Compound  Symmetry  Theory  Result
ScBeAlSiC<sub>3</sub>  P6<sub>3</sub>mc  r2SCAN meta-GGA  total magnetic moment per atom 0.00 Bohr magnetons per atom
CrTe7O16  P1  r2SCAN meta-GGA  maximum local magnetic moment 2.40 Bohr magnetons; saturation magnetization 0.00 T; energy advantage of parallel spin alignment over the best alternative arrangement -2 meV per magnetic atom